Formula & Space group & Case & Theory & Remark & Result & experiment \\
\hline
Sc2TiO5 & P21/m & - & HSE & - & ΔHf -3.57 eV/atom & - \\
Nb10NiSi5 & I422 & - & r²SCAN & - & ΔHf -0.61 eV/atom & - \\
BiGaO4 & P2/c & - & r²SCAN & - & shear modulus μ 76 GPa; Young's modulus 199 GPa & - \\
K2PbSnI2Cl4 & P21/c & - & r2SCAN+rVV10 & - & mean atomic volume 34.4 Å^3/atom & - \\
Ag3VO4 & C2/c & - & HSEsol & - & magnetic moment per atom 0.00 μB/atom & - \\
Ti8Pt8GaGe4Si3 & I-4m2 & - & r²SCAN & - & bulk modulus B 170 GPa & - \\
Zr2Ni7 & Fmmm & - & r²SCAN & - & crystallographic density Dx 8.64 g/cm^3; cohesive energy 5.28 eV/atom; DOS at EF 0.783 per eV per atom & - \\
Co2Pt3O8 & R-3m & - & r2SCAN+U & - & ΔHf -0.81 eV/atom & - \\
Zr6Ni7Sn6 & C222 & elements: metals & r²SCAN & another defect is cheaper & minimum anti-site pair energy 3.51 eV & - \\
BaLaAu3Zn & P21/m & - & r²SCAN & - & mean atomic volume 26.0 Å^3/atom & - \\
ilmenite sodium antimonate & - & start: r²SCAN & GW (G0W0@r2SCAN) & - & computed band gap Eg 5.29 eV & band gap 3.6 eV (ilmenite) \\
AgPSF2 & P21/c & - & r²SCAN & - & crystallographic density Dx 3.83 g/cm^3; E_compound − E_competing phases 44 meV per atom; cohesive energy 3.60 eV/atom & - \\
Ca3MgSnTe5 & P3m1 & H interstitial (H_i) & the study of a defect (r2SCAN+rVV10, against HSE06's band edges) & - & defect formation enthalpy at mid-gap EF under the growth conditions most favourable to the defect 1.49 eV & - \\
Bi6MoO9Cl6 & C2/m & (001) surface & band alignment in G0W0 (on r2SCAN's bands) & - & ionization energy (G0W0) 9.44 eV; G0W0 electron affinity of the most stable surface 5.54 eV & - \\
Zn2Al2Se5 & C2 & - & HSEsol & - & computed Eg (direct) 2.97 eV; crystallographic density Dx 4.58 g/cm^3; E_compound − E_competing phases 18 meV per atom & - \\
MgIn2SeS3 & P41 & - & r2SCAN+rVV10 & - & hydrogenic donor ionization energy ED 13.0 meV; effective donor Bohr radius aD 42.6 angstrom; static relative permittivity εr screening a point charge 12.9 & - \\